r2SCAN+rVV10 predicts that the (010) facet of TeSO5 [P-1] (top layer half a layer of O, then half a layer of O, half a layer of O and O) has an occupied surface-state energy referenced to the valence band top of 0.28 eV, an onset of empty surface states below the bulk CB edge of 0.21 eV and an isotropic surface stress f (tensile positive) of 0.4 N/m.

r²SCAN gives the (010) facet of magnesium tantalum oxide (Mg3Ta2O8) [C2/c] (top layer 2 Mg, then 2 O) an occupied surface-state energy referenced to the valence band top of 0.37 eV and an isotropic surface stress f (tensile positive) of 2.0 N/m.

r²SCAN gives the (001) facet of ordered Ga0.5Al0.5P [I-42d] (top layer half a layer of P, then GaAl) an occupied surface-state energy referenced to the valence band top of 0.40 eV, an onset of empty surface states below the bulk CB edge of 0.36 eV and an isotropic surface stress f (tensile positive) of 1.4 N/m.

r2SCAN+rVV10 predicts that the (10-2) facet of C4H4N4O2Zn [P21/c] (top layer H, then O) has an occupied surface-state energy referenced to the valence band top of 0.75 eV and an isotropic surface stress f (tensile positive) of -0.3 N/m.

r²SCAN predicts that the (310) facet of BeCN2 [I-42d] (top layer Be, then N) has an occupied surface-state energy referenced to the valence band top of 0.78 eV, an onset of empty surface states below the bulk CB edge of 0.33 eV and an isotropic surface stress f (tensile positive) of 0.0 N/m.

r2SCAN+U gives the (0001) facet of manganese titanium oxide (Mn2TiO6) [P-31m] (top layer half a layer of Ti, then 3 O) an occupied surface-state energy referenced to the valence band top of 0.40 eV and an isotropic surface stress f (tensile positive) of -6.3 N/m.

r²SCAN gives the (010) facet of beta-Zn2V2O7 [C2/m] (top layer Zn, then 2 O) an occupied surface-state energy referenced to the valence band top of 0.12 eV and an isotropic surface stress f (tensile positive) of 0.7 N/m.

r²SCAN predicts that the (100) facet of Si2ON2 [Cmc21] (top layer half a layer of O, then Si) has an occupied surface-state energy referenced to the valence band top of 1.90 eV, an onset of empty surface states below the bulk CB edge of 1.09 eV and an isotropic surface stress f (tensile positive) of -1.8 N/m.